Computed values

Crystal & Method & Remark & Result \\
\hline
Ir(001)–Si$_2$N$_2$O(010) interface & r²SCAN+rVV10 with HSE06 band edges & - & n-SBH 4.33 eV \\
interface between ScRe$_2$ and AlGaN$_2$(000-1) & r²SCAN with HSE06 band edges & this method failed its lab check & n-SBH 0.36 eV; p-SBH 3.82 eV \\
RuSb$_2$(010)/TaVO$_5$(100) interface & r²SCAN+rVV10 & - & work of separation 0.43 J/m2; minimum distance across the interface d$_{min}$ 2.09 Å; interface dipole (ID) -1.08 eV \\
Pnma IrSi(101) on F-43m GaSb(110) & r²SCAN+rVV10 & this method failed a lab check: work of separation & work of separation 1.58 J/m2 \\
interface between ErGa$_2$ and AlN(000-1) & DFT (r2SCAN) & - & interface energy per unit area 1.63 J/m2 \\
interface between WRh$_3$ and 6H-SiC(000-1) & DFT (r2SCAN) & - & interface energy per unit area 0.28 J/m2 \\
P42/mnm Ti2N(210) on P63/m Si3N4(10-10) & r²SCAN+rVV10 & - & minimum distance across the interface d$_{min}$ 1.98 Å; interface dipole (ID) -1.44 eV \\
AlAs0.1875Sb0.8125/InAs on InAs0.875P0.125(001) & HSE06 + SOC & - & CBO (InAs relative to AlAs$_{0.1875}$Sb$_{0.8125}$) -1.297 eV; VBO (AlAs$_{0.1875}$Sb$_{0.8125}$ relative to InAs) 0.106 eV; calculated band gap E$_g$ of AlAs$_{0.1875}$Sb$_{0.8125}$ 1.493 eV; calculated band gap E$_g$ of InAs 0.303 eV \\